First-principles data

MnTe [P63/mmc] was studied in DFT-LDA, where its average Fermi velocity equals 3.349 10⁵ m/s and its maximum site-projected spin moment equals 4.169 μB. When it is measured, the ordered moment is 5 μB (NiAs type, for Mn).
Within DFT (PBE), L12 CuPt3 [Pm-3m] (under +1.2% shear between [110] and [001]) (remark: doubtful) is found to have an average Fermi velocity of 3.861 10⁵ m/s.
Mo3Pd [Pm-3m] (on the lattice of Mo3Ni) was studied in DFT (PBE) (remark: doubtful), where its average Fermi velocity equals 6.048 10⁵ m/s.
α-NiS ((11-20) biaxial strain, ε = +1.2%) was studied in DFT (PBEsol) (remark: doubtful), where its average Fermi velocity equals 3.440 10⁵ m/s.
tetragonal Ga-Al compound GaAl2 [I4/mmm] was studied in PBE+D3(BJ), where its average Fermi velocity equals 13.16 10⁵ m/s.
L21 MnFe2Al (uniaxial ε_[110] = +2.4%, ε⊥ = 0) was studied in DFT (PBEsol) (remark: not the ground state), where its average Fermi velocity equals 1.223 10⁵ m/s, its maximum site-projected spin moment equals 2.267 μB, its ΔE vs. the undeformed cell equals 8.095 meV per atom and its stress along the uniaxial loading direction (positive for tension) equals 9.629 GPa.
Within rev-vdW-DF2, 4H-Au (remark: doubtful) is found to have an average Fermi velocity of 13.21 10⁵ m/s.
Within WC, cubic Fe-Co-Ag-Pb compound FeCoAgPb [F-43m] is found to have an average Fermi velocity of 2.944 10⁵ m/s and a maximum site-projected spin moment of 2.863 μB.
Within DFT (PBE), Fe3Co [R-3m] (+0.5% uniaxial strain along [11-20]) is found to have an average Fermi velocity of 2.522 10⁵ m/s, a maximum site-projected spin moment of 1.721 μB and a stress along the uniaxial loading direction (positive for tension) of 1.227 GPa.
AgAl3 [P4/mmm] was studied in DFT-LDA (remark: doubtful), where its average Fermi velocity equals 9.710 10⁵ m/s.
Within DFT (PBEsol), orthorhombic Cd-In compound CdIn [Pmmn] ((001) biaxial strain, ε = -3%) (remark: doubtful) is found to have an average Fermi velocity of 11.44 10⁵ m/s and a ΔE vs. the undeformed cell of 4.431 meV per atom.
hexagonal tantalum nitride TaN [P6_3/mmc] was studied in DFT (PBEsol) (remark: doubtful), where its average Fermi velocity equals 5.017 10⁵ m/s.
CsCl-type LiAu was studied in DFT (PBE) (remark: doubtful), where its average Fermi velocity equals 9.560 10⁵ m/s.
Within DFT (PBE), orthorhombic HfTiSiGe [Pmmm] (remark: doubtful) is found to have an average Fermi velocity of 3.756 10⁵ m/s.
Within DFT (PBE), CuAl [R-3m] (remark: doubtful) is found to have an average Fermi velocity of 8.970 10⁵ m/s.
Within DFT-LDA, L11 NiCu ((0001) biaxial strain, ε∥ = +2%, ε⊥ = 0) is found to have an average Fermi velocity of 3.352 10⁵ m/s and a maximum site-projected spin moment of 0.068 μB.
Within DFT-LDA, cubic YSn3 is found to have an average Fermi velocity of 7.686 10⁵ m/s, a Voigt–Reuss–Hill shear modulus of 22.13 GPa, a Young's modulus (Voigt–Reuss–Hill average) of 59.99 GPa, a c11 of 84.88 GPa, a c12 of 61.27 GPa and a c44 of 33.66 GPa.
Within DFT (r2SCAN), trigonal titanium molybdenum nitride TiMoN2 [P-3m1] is found to have an average Fermi velocity of 3.896 10⁵ m/s.
TaZrCu [I4mm] was studied in WC (remark: doubtful), where its average Fermi velocity equals 3.036 10⁵ m/s.
rhombohedral Mn2OTe [R-3m] was studied in DFT (PBEsol), where its average Fermi velocity equals 2.329 10⁵ m/s and its maximum site-projected spin moment equals 3.772 μB.
Within DFT (PBE), cubic Pt-Fe compound Pt3Fe [Pm-3m] (at the lattice parameters of Ni3Fe) (remark: doubtful) is found to have an average Fermi velocity of 3.736 10⁵ m/s and a spin polarization near the Fermi level of -30.88 %.
rhombohedral Nb-W compound NbW [R-3m] was studied in DFT (PBE) (remark: doubtful), where its average Fermi velocity equals 4.728 10⁵ m/s.
Within DFT (r2SCAN), rhombohedral GaBAsBi [R3m] (remark: doubtful) is found to have an average Fermi velocity of 9.269 10⁵ m/s.
tetragonal sodium copper fluoride NaCuF2 [P4/mmm] was studied in DFT-LDA, where its average Fermi velocity equals 1.941 10⁵ m/s, its Voigt–Reuss–Hill shear modulus equals 20.88 GPa, its Young's modulus (Voigt–Reuss–Hill average) equals 58.10 GPa, its c11 equals 107.3 GPa, its c12 equals 92.37 GPa and its c13 equals 62.50 GPa.
rhombohedral Ag-Cu-Ga compound AgCuGa [R3m] was studied in DFT (PBEsol), where its average Fermi velocity equals 10.21 10⁵ m/s.
tetragonal Ti-Mo-Al compound TiMoAl2 [P4/mmm] was studied in DFT (PBE) (remark: doubtful), where its average Fermi velocity equals 2.938 10⁵ m/s.
L10 AuCu [P4/mmm] was studied in WC (remark: doubtful), where its average Fermi velocity equals 10.82 10⁵ m/s.
L12 Fe3Pd was studied in DFT (PBE) (remark: doubtful), where its average Fermi velocity equals 2.791 10⁵ m/s.
cubic Eu-Hg-In compound Eu2HgIn [Fm-3m] was studied in DFT-LDA, where its average Fermi velocity equals 4.748 10⁵ m/s and its maximum site-projected spin moment equals 7.036 μB.
EuGeN2 [P3m1] (-1% biaxial strain in the (0001) plane) was studied in DFT (PBEsol), where its average Fermi velocity equals 0.963 10⁵ m/s, its maximum site-projected spin moment equals 6.393 μB, its ΔE vs. the undeformed cell equals 0.875 meV per atom and its mean biaxial stress (tension positive) equals -0.920 GPa.
tetragonal strontium tin silicide SrSnSi2 [P4/mmm] (0.5 GPa) was studied in revPBE (remark: doubtful), where its average Fermi velocity equals 6.079 10⁵ m/s.
tetragonal Al-Ga compound AlGa [P4/mmm] (8 GPa) was studied in rVV10, where its average Fermi velocity equals 15.09 10⁵ m/s.